Calculated properties

With HSE06@PBE, we obtain for PbZnSSe [P3m1] (at 6 GPa) a calculated band gap of 1.03 eV.